With GGA-PBEsol, we obtain for Mg2Zn3Te5 (I-4m2) a volume of 30.0 Å³ per atom. Calculations on a neutral La-on-In antisite (site 1 of 2) in In2Ni4LaCa (Pmm2, No. 25) (calculated in a cell of 32 atoms) with GGA-PBEsol yield a density of states within about 0.4 eV of the Fermi level of 0.736 states/eV per atom. With r2SCAN meta-GGA, we obtain for MgMo2Rh3 (P4/mmm) a density of states within about 0.4 eV of the Fermi level of 0.618 states/eV per atom. Calculations on a neutral vanadium vacancy (site 2 of 2) in V2NbTa3C6 (P4mm, No. 99) (calculated in a cell of 48 atoms) with r2SCAN+SOC yield a density of states within about 0.4 eV of the Fermi level of 0.362 states/eV per atom. With r2SCAN-L, we obtain for Rh3TiZr2 (Immm, No. 71) a density of states within about 0.2 eV of the Fermi level of 0.476 states/eV per atom. With HSE06+D3, we obtain for Bi3Sb3Se4S2Te3 (P1) a hole mass (harmonic mean over directions) of 0.872 m_e and an energy of mixing from Bi6Se4S2Te3 and Sb6Se4S2Te3 in the P-1 structure of -2.136 meV/atom. Calculations on the (11-20) surface of In3Al2PSb4 (R3m) (8.8 Å film) with HSE06 hybrid DFT yield an electron affinity of 3.72 eV. Calculations on Y substituting for La in LaRh2PtB (P2/m) (1 in 6) with r2SCAN meta-GGA yield a substitution energy of -0.52 eV. Calculations on BaBiSbO4 (C2/m) with MS0 (remark: doubtful: it includes the strain energy of another functional's geometry) yield an energy of mixing from BaBi2O4 and BaSb2O4 in the C2/m structure of -8.039 meV/atom. With GGA-PBEsol, we obtain for the (110) surface of Fe2Ge (I4/mmm) (10.8 Å film) a work function of 4.68 eV. Calculations on a (100)-oriented Cu9ScCa2 surface (C2/m, No. 12) (slab thickness = 12.2 Å) with r2SCAN+D3(BJ)-ATM yield a work function of 3.24 eV. Calculations on a neutral Ge vacancy in GaMnGe (I4/mmm, No. 139) (calculated in a cell of 30 atoms) with r2SCAN meta-GGA yield a density of states within about 0.4 eV of the Fermi level of 0.485 states/eV per atom, a spin polarisation near the Fermi level of -23.95 %, a net spin moment of the cell of 31.45 μB and a largest spin moment on one atom of 3.401 μB. With GGA-PBEsol, we obtain for Sc at the Ba position in ZrHfSrBaO6 (P2_1, No. 4) (1 in every 4 substituted) a net spin moment of the cell of 0.923 μB and a largest spin moment on one atom of 0.304 μB. Calculations on Hf substituting for Zr in ZrIrPt2 (P4/mmm) (1 in 8) with r2SCAN meta-GGA yield a lattice constant a of 3.966 Å, a lattice constant c of 4.048 Å, a mean distance from the doped site to its 12 nearest neighbours of 2.818 Å and a change in volume per atom of -0.141 %. Calculations on Mn at the Cu position in delafossite copper gallium oxide (R-3m, No. 166) (doped with 7.69% manganese) with DFT-LDA yield a net spin moment of the cell of 4.077 μB and a largest spin moment on one atom of 4.138 μB. Calculations on Zr2HfSe2Te4 (Cm, No. 8) with HSE03 yield a density of states within about 0.2 eV of the Fermi level of 0.095 states/eV per atom. With r2SCAN+rVV10, we obtain for a 2D slab of hafnium molybdate (HfMo2O8) (P-3m1, No. 164) (1 monolayer) a formation energy of -2.54 eV per atom. Calculations on a neutral Te vacancy (site 4 of 4) in WNbTe4 (P-3m1, No. 164) (calculated in a cell of 48 atoms) with r2SCAN+rVV10 (remark: doubtful: the cells may differ in a second way, such as a distortion that only some of them made, so their differences needn't come from the stated change) yield a density of states within about 0.4 eV of the Fermi level of 0.319 states/eV per atom. With HSE06 hybrid DFT, we obtain for Pb at the Cu position in CuLaCaSe2Te (Cmcm, No. 63) (1 in every 6 substituted) a computed widest gap near the Fermi level of 1.032 eV and a computed gap between filled and empty levels of 0.000 eV. With r2SCAN+SOC, we obtain for a (10-10)-oriented Hf6Sb2As surface (P-62m, No. 189) (slab thickness = 19.4 Å) (remark: doubtful: the cells may differ in a second way, such as a distortion that only some of them made, so their differences needn't come from the stated change) a density of states within about 0.2 eV of the Fermi level of 0.640 states/eV per atom. Calculations on a (101)-oriented Ga3Cs2 surface (I4/mmm, No. 139) (slab thickness = 5.8 Å) with r2SCAN meta-GGA yield an electron affinity of 0.99 eV. Calculations on a (100)-oriented PtCeSi surface (I4_1md, No. 109) (slab thickness = 6.1 Å) with GAM yield a work function of 3.47 eV. With TM, we obtain for CuBi4Te7 (P-3m1) a density of states within about 0.4 eV of the Fermi level of 0.436 states/eV per atom. With HSE06 hybrid DFT, we obtain for Si at the As position (site 1 of 3) in Pt4BaAs6 (C2/c, No. 15) (doped with 4.17% silicon) a computed widest gap near the Fermi level of 0.447 eV and a computed gap between filled and empty levels of 0.000 eV. Calculations on a (100)-oriented SnCs2Cl2At2 surface (I4/mmm, No. 139) (slab thickness = 8.3 Å) with r2SCAN meta-GGA yield a surface energy of 0.16 J/m². Calculations on InAlBr6 (C2, No. 5) with rev-vdW-DF2 yield an energy of mixing from InBr3 and AlBr3 in the C2/m structure of 6.203 meV/atom. Calculations on Cl at the O position in AlZn2AgO4 (I-42m, No. 121) (1 in every 20 substituted) with r2SCAN meta-GGA (remark: doubtful) yield a substitution energy of 2.38 eV. With r2SCAN meta-GGA, we obtain for a 2D slab of ZrHf2S4Se2 an electron affinity of 5.08 eV. Calculations on GaPt6La2 (C2/m, No. 12) with rMS-RPBEl (remark: doubtful: it includes the strain energy of another functional's geometry) yield a formation energy of -0.95 eV per atom. With optB88-vdW, we obtain for a (101)-oriented In3Sc2La surface (P4/mmm, No. 123) (slab thickness = 10.3 Å) a density of states within about 0.2 eV of the Fermi level of 0.932 states/eV per atom. With GGA-PBEsol, we obtain for TlSbTeO6 (P312, No. 149) an elastic constant C13 of 24.55 GPa, an elastic constant C33 of 46.56 GPa, an elastic constant C44 of 13.39 GPa, a Poisson's ratio (Hill average) of 0.309, a longitudinal speed of sound in a polycrystal of 3.862 km/s and a transverse speed of sound in a polycrystal of 2.029 km/s. Calculations on a (100)-oriented BiLaO2Te surface (I4mm, No. 107) (slab thickness = 4.0 Å) with HSE03 yield a computed smallest direct gap of 2.113 eV.